Computed values

amorphous Ge25Se46Te29 by r²SCAN+rVV10 (remark: a learned potential made the glass) => mass density 4.700 g/cm^3, elastic modulus 17.5 GPa, average coordination number Z 2.53, bond length (mean) 2.486 angstrom, formation energy per atom -0.0993 eV/atom
amorphous La0.5Si0.22Ta0.15Al0.13O1.76 by a learned potential => mass density 5.524 g/cm^3, number density of atoms 68.28 atoms/nm³, average cation coordination number 6.008
amorphous Au19Cu30Zr51 by DFT-r2SCAN (remark: a learned potential made the glass) => mass density 9.188 g/cm^3, average coordination number Z 11.9, bond length (mean) 2.968 angstrom, formation energy per atom -0.205 eV/atom
amorphous Sb0.5Se0.5 by r²SCAN+rVV10 (remark: a learned potential made the glass) => mass density 5.417 g/cm^3, elastic modulus 21.7 GPa, average coordination number Z 2.64, bond length (mean) 2.701 angstrom, formation energy per atom -0.127 eV/atom